Computed values

Crystal; Space group; Case; Theory; Density of states within about 0.4 eV of the Fermi level [states/eV per atom]
TaV2Ge6; C222; Hf substituting for V, 1 in 8; HISS; 0.274
Ti₅Ga₂N₃; R-3m; -; OFR2; 0.465